Simulation summary

formula; case; functional; remark; isotropic ²⁹Si hyperfine parameter A_iso [MHz]; ²⁹Si anisotropic HFCC A_aniso (A∥ = A_iso + 2A_aniso) [MHz]
diamond cubic Si; iron interstitial (Fe_i), charge 0, spin 1, about Td symmetry, nucleus: Si with 4 Si at 2.34 to 2.36 Å, 4.74 Å from the atom with the most spin, mean of 4 alike; DFT-HSE06; the isotropic part lacks core polarization; 5.55; -0.46